With rev-vdW-DF2 + harmonic transition-state theory, we obtain for B diffusion into the Al/Co-terminated CoAl(110) surface (1.5 × 10¹⁴ B atoms/cm², from the preferred adsorption site to the preferred site up to 2.15 Å below the surface) (remark: not checked against measurements) a log10 of the rate constant in s⁻¹ (200 °C) of -3.3, a log10 of the rate constant in s⁻¹ (300 °C) of -0.5 and a log10 of the rate constant in s⁻¹ (400 °C) of 1.5.

With DFT-PBEsol, we obtain for perovskite BaZrO3 with 1 Zr replaced by Y and 1 O by F in a supercell of 8 formula units (most stable configuration found, fully relaxed, monoclinic Cm, pseudocubic a ≤ b ≤ c) (remark: the same calculation in PBEsol on the r2SCAN+rVV10 structure missed its lab check) an optical permittivity along a of 4.70, an optical permittivity along b of 4.80 and an optical permittivity along c of 4.80.

With RPBE, we obtain for Si at the Σ27 (115)[1-10] symmetric tilt grain boundary in fcc Cu (one solute atom per 1.00 nm²) (remark: only its sign in r2SCAN was checked against measurements) a Rice-Wang change in the work of separation per solute atom (negative if embrittling) (solute left where the cleavage finds it) of 0.01 eV.

With RPBE//r2SCAN+rVV10, we obtain for the reaction Sn* + 4 F* + NH3(g) → Sn vacancy + SnF3(NH2)(g) + HF(g) at a top Sn atom (originally bonded to 5 O and 1 F) on fluorinated rutile SnO2(110) (9.3 F/nm²) (lateral cell area of 1.29 nm²) (remark: r2SCAN+rVV10 missed its lab check on which materials etch; sensitive to the slab's thickness) an overall reaction energy per atom removed of 2.99 eV.